First-principles data

compound  case  method  remark  change in the in-plane area per atom [%]
FeH<sub>2</sub>O<sub>2</sub>  cobalt on the iron site in a sheet, substituted fraction x = 1/7  r2SCAN  doubtful: the reference from which the result counts may be unsound  -2.515
Hf<sub>3</sub>Se<sub>8</sub>V  arsenic on the selenium site (next to 3 Hf) in a sheet, x_As = 12.5%  PBEsol  doubtful  -0.839